Simulation summary

With r2SCAN+D3(BJ), we obtain for C18H12Br4 (space group P-1) (+2.4% biaxial strain in the (001) plane, other dimensions held) an energy relative to the unstrained cell of 0.850 meV/atom and a mean in-plane stress, positive in tension of 0.413 GPa.
With PET-MAD-S 1.6 (machine-learned potential), we obtain for YPd6Sb (space group P4/mmm) (-2.4% uniaxial strain along [001]) a volume of 16.6 Å³/atom.
With SCAN, we obtain for Zn3S2Se (space group P6_3mc) (at 2 GPa) a volume of 19.9 Å³/atom.
With r2SCAN, we obtain for Nb4Mo8IrRh3 (space group Cm) (+3% biaxial strain in the (001) plane) a longest distance from Mo to its first shell of neighbours of 3.338 Å and a strain normal to the (001) plane of -1.853 %.
With PBEsol, we obtain for ScF3 (space group Pm-3m) (-1% uniaxial strain along [110]) a density of 2.599 g/cm³, a mean distance to the nearest neighbour of 2.012 Å, a shortest distance from Sc to its first shell of neighbours of 2.011 Å, a longest distance from Sc to its first shell of neighbours of 2.014 Å and a mean transverse strain of 0.390 %. When unstrained ScF3 (Pm-3m) is measured, the density is 2.5 g/cm³.
With PBEsol, we obtain for Sr2HfZrSb4 (space group P2/m) a density of states within about 0.2 eV of the Fermi level of 0.219 states/eV per atom.
With vdW-DF, we obtain for Mo4NiGaS8 (space group F-43m) a density of states within about 0.4 eV of the Fermi level of 0.472 states/eV per atom.
With r2SCAN, we obtain for CsTlAg2Br4 (space group I222) a bulk modulus of 11 GPa.
Calculations on Cu6SnMoS8 (space group F-43m) with PBEsol yield a calculated band gap of 0.47 eV.
With PBEsol, we obtain for YScGe2O7 (space group C2) a calculated smallest direct gap of 4.044 eV.
Calculations on VMn3 (space group Pm-3m) with r2SCAN yield a density of states within about 0.2 eV of the Fermi level of 1.398 states/eV per atom and a mean Fermi velocity of 3.620 10⁵ m/s.
With LDA, we obtain for alpha-boron trioxide (space group P3_121) (+3% uniaxial strain along [0001]) (remark: doubtful) a hole mass (harmonic mean over directions) of 3.640 m_e.
Calculations on ScPd2Ni (space group P4/mmm) (no spin) with r2SCAN (remark: doubtful: it includes the strain energy of another functional's geometry) yield an energy relative to the ferromagnetic start of 17.31 meV per Ni atom.
With r2SCAN, we obtain for CsHg2InTe4 (space group I222) a bulk modulus of 12 GPa.
With MS-B86bl, we obtain for C6H4Br2O2Se (space group Pc) (at 2 GPa) (remark: doubtful) a mean electron mass of 1.09 m_e.
With PBEsol, we obtain for YMn2Ga2 (space group I4/mmm) (remark: not the ground state) a net moment of 0.91 μB/atom.